Formula  Space group  Method  Computed band-gap energy [eV]
FePI  Pmn2<sub>1</sub>  GW (G₀W₀@PBEsol)  0.40